Simulation summary

When hexagonal HfCuZn (10-10) in #189 (11.7 Å film) is calculated with r2SCAN, the electronic DOS in a window of about ±0.2 eV centered on the Fermi energy is 0.747 states/eV per atom. We ran rVV10 on tetragonal TiNbSe in #129 and found that its formation energy is -0.71 eV atom⁻¹.